Calculated properties

amorphous 80.8SnO<sub>2</sub>–15.5ZnO–3.6Ga<sub>2</sub>O<sub>3</sub> (mol%) by r2SCAN+rVV10 (remark: a learned potential made the glass) => dielectric constant (electronic part) 4.24, static dielectric constant ε<sub>0</sub> 14.5
amorphous Co<sub>70</sub>Ga<sub>20</sub>B<sub>10</sub> by DFT-r2SCAN (remark: a learned potential made the glass; some cells are partly ordered) => harmonic specific heat at 500 K 0.424 J/(g K), harmonic specific heat at 600 K 0.429 J/(g K)
amorphous Zr<sub>62</sub>Cu<sub>38</sub> by DFT-r2SCAN (remark: a learned potential made the glass; this method failed its lab check) => overall thermal conductivity λ at 300 K 5.15 W m⁻¹ K⁻¹, electronic thermal conductivity at 300 K 4.51 W m⁻¹ K⁻¹, lattice component of the thermal conductivity at 300 K 0.64 W m⁻¹ K⁻¹
amorphous 50.3PbO–29.9GeO<sub>2</sub>–12.6Bi<sub>2</sub>O<sub>3</sub>–7.2Nb<sub>2</sub>O<sub>5</sub> (mol%) by r2SCAN+rVV10 (remark: a learned potential made the glass) => dielectric constant (electronic part) 4.49, static dielectric constant ε<sub>0</sub> 20.9
amorphous 67ZrO<sub>2</sub>–21TiO<sub>2</sub>–12HfO<sub>2</sub> (mol%) by r2SCAN+rVV10 (remark: a learned potential made the glass; this method failed its lab check; its conductivities tend to be low) => 600 K thermal conductivity by the Allen-Feldman (AF) method 1.21 W m⁻¹ K⁻¹
amorphous Si<sub>0.64</sub>Y<sub>0.36</sub>O<sub>0.91</sub>N<sub>0.607</sub> by DFT-r2SCAN (remark: a learned potential made the glass) => calculated electronic band gap taking tail states into account 3.579 eV
amorphous 93.6TiO<sub>2</sub>–6.4Nb<sub>2</sub>O<sub>5</sub> (mol%) by r2SCAN+rVV10 (remark: a learned potential made the glass) => dielectric constant (electronic part) 5.56, static dielectric constant ε<sub>0</sub> 32.4
amorphous Si<sub>40</sub>N<sub>40</sub>O<sub>20</sub>, scandium on the silicon site (ScSi), mean value for the sites sampled by DFT-HSE06 (remark: this method missed its lab check in oxides; a learned potential made the glass; only 3 of 6 sites gave a value) => ε<sub>vert</sub>(0→-1) − E<sub>VBM</sub> 1.89 eV, vertical transition level (0 → -1), depth below the conduction band minimum 2.96 eV
amorphous Hf<sub>0.51</sub>Si<sub>0.49</sub>O<sub>1.455</sub>N<sub>0.364</sub> by r2SCAN+rVV10 (remark: a learned potential made the glass) => ρ 6.136 g/cm3, E-modulus 123.854 GPa, average coordination number of the cations 5.047, mean nearest-neighbour bond distance 1.940 Å, per-atom formation energy -2.894 eV/atom
amorphous Ge<sub>36</sub>Sb<sub>32</sub>Te<sub>32</sub> by r2SCAN+rVV10 (remark: a learned potential made the glass; its conductivities tend to be high) => minimum thermal conductivity at 300 K (Cahill-Pohl model) 0.32 W m⁻¹ K⁻¹, Cahill-Pohl lower limit to the thermal conductivity at high T 0.32 W m⁻¹ K⁻¹, v<sub>L</sub> 2.70 km s⁻¹, transverse sound velocity 1.52 km s⁻¹
amorphous 47.1Al<sub>2</sub>O<sub>3</sub>–38.2SiO<sub>2</sub>–14.7SrO (mol%) by DFT-r2SCAN (remark: a learned potential made the glass) => static dielectric constant ε<sub>0</sub> 7.166
amorphous Ge3Sb2Te6 by r2SCAN+rVV10 (remark: a learned potential made the glass; this method failed its lab check; its conductivities tend to be low) => 100 K thermal conductivity by the Allen-Feldman (AF) method 0.147 W m⁻¹ K⁻¹, 150 K thermal conductivity by the Allen-Feldman (AF) method 0.152 W m⁻¹ K⁻¹, 200 K thermal conductivity by the Allen-Feldman (AF) method 0.155 W m⁻¹ K⁻¹, 250 K thermal conductivity by the Allen-Feldman (AF) method 0.156 W m⁻¹ K⁻¹, 400 K thermal conductivity by the Allen-Feldman (AF) method 0.157 W m⁻¹ K⁻¹, 500 K thermal conductivity by the Allen-Feldman (AF) method 0.157 W m⁻¹ K⁻¹